Calculated properties

DFT (PBEsol) gives the silver cobalt phosphide AgCoP (F-43m) a c12 of 125.2 GPa, a c44 of 22.28 GPa, a max. atomic spin moment ms of 0.176 Bohr magnetons, a νH of 0.413, a polycrystalline longitudinal sound velocity of 4.926 km s⁻¹ and a polycrystalline transverse sound velocity of 1.893 km s⁻¹.
DFT (PBEsol) predicts that the Gd-Ir compound GdIr (P63/mmc) has a c12 of 70.75 GPa, a c13 of 116.5 GPa, a c33 of 183.4 GPa, a c44 of 43.54 GPa, a max. atomic spin moment ms of 6.942 Bohr magnetons and a νH of 0.367.
DFT (PBEsol) predicts that the Mn-Fe-Co compound MnFe2Co (R-3m) (remark: doubtful) has a c12 of 143.3 GPa, a c13 of 85.73 GPa, a c33 of 484.6 GPa, a c44 of 121.8 GPa, a max. atomic spin moment ms of 1.341 Bohr magnetons and a νH of 0.241.
DFT (PBEsol) gives LaCo2Ga (R-3m) a c12 of 76.55 GPa, a c13 of 48.41 GPa, a c33 of 130.8 GPa, a c44 of 25.04 GPa, a max. atomic spin moment ms of 0.449 Bohr magnetons and a νH of 0.307.
DFT (PBEsol) predicts that the nickel nitride Ni3N (P-6m2) has a c12 of 151.8 GPa, a c13 of 154.9 GPa, a c33 of 398.0 GPa, a c44 of 67.99 GPa, a max. atomic spin moment ms of 0.550 Bohr magnetons and a νH of 0.329.
DFT (PBEsol) predicts that the Co-Pt-Pd compound Co2PtPd (P4/mmm) has a c12 of 193.8 GPa, a c13 of 178.8 GPa, a c33 of 325.8 GPa, a c44 of 146.2 GPa, a max. atomic spin moment ms of 1.887 Bohr magnetons and a νH of 0.290.
DFT (PBEsol) predicts that the Cd-Y compound Cd2Y (Fd-3m) has a c12 of 51.32 GPa, a c44 of 44.59 GPa, a νH of 0.271, a polycrystalline longitudinal sound velocity of 4.112 km s⁻¹, a polycrystalline transverse sound velocity of 2.305 km s⁻¹ and a θD from elastic constants of 268.2 K.
r2SCAN meta-GGA gives the Fe-Co-Pd compound FeCo2Pd (P4mm) (remark: doubtful: it relaxed to a cell whose proportions differ from the given one's by over 8%) a c12 of 97.18 GPa, a c13 of 179.4 GPa, a c33 of 236.9 GPa, a c44 of 100.5 GPa, a max. atomic spin moment ms of 3.195 Bohr magnetons and a νH of 0.341.
DFT (PBEsol) gives the Fe-Ga compound Fe7Ga (I4/mmm) (remark: doubtful: two programs disagree under PBEsol) a c12 of 8.49 GPa.
DFT (PBEsol) predicts that the Co-Rh-In compound CoRh2In (Fm-3m) has a c12 of 187.6 GPa, a c44 of 86.08 GPa, a max. atomic spin moment ms of 2.023 Bohr magnetons, a νH of 0.387, a polycrystalline longitudinal sound velocity of 4.933 km s⁻¹ and a polycrystalline transverse sound velocity of 2.115 km s⁻¹.
DFT (PBEsol) predicts that the Co-Rh-Au compound CoRh2Au (I-4m2) has a c12 of 198.6 GPa, a c13 of 174.8 GPa, a c33 of 307.7 GPa, a c44 of 128.5 GPa, a max. atomic spin moment ms of 1.882 Bohr magnetons and a νH of 0.313.
DFT (PBEsol) predicts that VFePt2 (P4/mmm) (remark: doubtful) has a c12 of 185.0 GPa, a c13 of 160.0 GPa, a c33 of 395.1 GPa, a c44 of 168.4 GPa, a max. atomic spin moment ms of 2.402 Bohr magnetons and a νH of 0.248.
DFT (PBEsol) predicts that the Mn-Pt-Ga compound MnPt2Ga (P4/mmm) (remark: not the ground state) has a c12 of 162.4 GPa, a c13 of 160.4 GPa, a c33 of 308.8 GPa, a c44 of 89.05 GPa, a max. atomic spin moment ms of 3.749 Bohr magnetons and a νH of 0.316.
r2SCAN meta-GGA gives the Eu-Ni compound EuNi3 (R-3m) a c12 of 57.71 GPa, a c13 of 29.28 GPa, a c33 of 129.4 GPa, a c44 of 14.80 GPa, a max. atomic spin moment ms of 6.745 Bohr magnetons and a νH of 0.302.
DFT (PBEsol) gives the Mn-Fe-In compound Mn2FeIn (F-43m) (remark: not the ground state) a c12 of 158.9 GPa, a c44 of 64.44 GPa, a max. atomic spin moment ms of 2.964 Bohr magnetons and a νH of 0.439.
DFT (PBEsol) predicts that MnFePdGa (F-43m) has a c12 of 169.5 GPa, a c44 of 116.4 GPa, a max. atomic spin moment ms of 3.054 Bohr magnetons, a νH of 0.331, a polycrystalline longitudinal sound velocity of 5.580 km s⁻¹ and a polycrystalline transverse sound velocity of 2.805 km s⁻¹.
DFT (PBEsol) gives the Hf-Mn-Ir-Rh compound HfMnIrRh (F-43m) a c12 of 188.8 GPa, a c44 of 109.8 GPa, a max. atomic spin moment ms of 3.879 Bohr magnetons, a νH of 0.356, a polycrystalline longitudinal sound velocity of 4.570 km s⁻¹ and a polycrystalline transverse sound velocity of 2.159 km s⁻¹.
DFT (PBEsol) gives MnTiNbAu (P4mm) a c12 of 140.2 GPa, a c13 of 115.1 GPa, a c33 of 244.6 GPa, a c44 of 76.53 GPa, a max. atomic spin moment ms of 2.606 Bohr magnetons and a νH of 0.322.
DFT (PBEsol) gives the Hf-Ru-Cd compound HfRu2Cd (P4/mmm) a c12 of 104.2 GPa, a c13 of 168.7 GPa, a c33 of 260.2 GPa, a c44 of 115.0 GPa, a max. atomic spin moment ms of 0.258 Bohr magnetons and a free-carrier plasma energy averaged over all directions of 4.724 eV.
DFT (PBEsol) predicts that the Y-Co-Zn compound YCo2Zn (R3m) has a c12 of 80.85 GPa, a c13 of 58.86 GPa, a c33 of 132.7 GPa, a c44 of 37.54 GPa, a max. atomic spin moment ms of 1.252 Bohr magnetons and a νH of 0.298.
DFT (PBEsol) predicts that CrZrCN (R3m) (remark: not the ground state) has a c12 of 135.5 GPa, a c13 of 133.3 GPa, a c33 of 411.1 GPa, a c44 of 174.2 GPa, a max. atomic spin moment ms of 1.963 Bohr magnetons and a νH of 0.222.
r2SCAN meta-GGA predicts that NbMnGa (I4mm) (remark: doubtful: it relaxed to a cell whose proportions differ from the given one's by over 8%) has a c12 of 89.95 GPa, a c13 of 105.0 GPa, a c33 of 194.2 GPa, a c44 of 63.33 GPa, a max. atomic spin moment ms of 2.967 Bohr magnetons and a νH of 0.307.
DFT-LDA predicts that the barium iridium fluoride BaIrF6 (R-3m) has a c12 of 68.74 GPa, a c13 of 63.44 GPa, a c33 of 167.3 GPa, a c44 of 19.89 GPa, a νH of 0.359 and a polycrystalline longitudinal sound velocity of 4.418 km s⁻¹.
DFT (PBEsol) predicts that the tungsten iron cobalt silicide WFeCoSi (F-43m) has a c12 of 252.2 GPa, a c44 of 110.6 GPa, a max. atomic spin moment ms of 1.238 Bohr magnetons, a νH of 0.392, a polycrystalline longitudinal sound velocity of 5.563 km s⁻¹ and a polycrystalline transverse sound velocity of 2.343 km s⁻¹.
DFT (PBEsol) gives the V-Au compound VAu3 (Pm-3m) a c12 of 155.3 GPa, a c44 of 41.81 GPa, a max. atomic spin moment ms of 2.633 Bohr magnetons, a νH of 0.430, a polycrystalline longitudinal sound velocity of 3.473 km s⁻¹ and a polycrystalline transverse sound velocity of 1.217 km s⁻¹.
DFT (PBEsol) predicts that Mn2FeGe (P4/mmm) has a c12 of 146.5 GPa, a c13 of 179.3 GPa, a c33 of 283.1 GPa, a c44 of 156.7 GPa, a max. atomic spin moment ms of 2.026 Bohr magnetons and a νH of 0.288.
DFT (PBEsol) predicts that the niobium iron cobalt silicide NbFeCoSi (F-43m) has a c12 of 204.4 GPa, a c44 of 98.46 GPa, a max. atomic spin moment ms of 1.113 Bohr magnetons, a νH of 0.353, a polycrystalline longitudinal sound velocity of 6.582 km s⁻¹ and a polycrystalline transverse sound velocity of 3.136 km s⁻¹.
DFT (PBEsol) gives L12 VNi3 (Pm-3m) a c12 of 185.4 GPa, a c44 of 127.2 GPa, a max. atomic spin moment ms of 0.836 Bohr magnetons, a νH of 0.310, a polycrystalline longitudinal sound velocity of 6.524 km s⁻¹ and a polycrystalline transverse sound velocity of 3.423 km s⁻¹.
r2SCAN meta-GGA predicts that the Mn-Fe-Al compound Mn2FeAl (P4/mmm) (remark: doubtful: it relaxed to a cell whose proportions differ from the given one's by over 8%) has a c12 of 113.4 GPa, a c13 of 108.5 GPa, a c33 of 161.6 GPa, a c44 of 135.0 GPa, a max. atomic spin moment ms of 3.440 Bohr magnetons and a νH of 0.263.
DFT (PBEsol) gives the Ta-Fe-Pt-Pd compound TaFePtPd (I-4m2) a c12 of 216.9 GPa, a c13 of 196.6 GPa, a c33 of 315.7 GPa, a c44 of 135.4 GPa, a max. atomic spin moment ms of 2.041 Bohr magnetons and a νH of 0.322.
DFT (PBEsol) gives the Co-Ni-Pd compound CoNi2Pd (R-3m) a c12 of 152.5 GPa, a c13 of 129.5 GPa, a c33 of 392.9 GPa, a c44 of 80.93 GPa, a max. atomic spin moment ms of 1.810 Bohr magnetons and a νH of 0.307.
DFT (PBEsol) gives the Ti-Au-Ag compound TiAuAg2 (I4/mmm) a c12 of 128.2 GPa, a c13 of 129.1 GPa, a c33 of 167.0 GPa, a c44 of 79.53 GPa, a max. atomic spin moment ms of 0.311 Bohr magnetons and a free-carrier plasma energy averaged over all directions of 3.434 eV.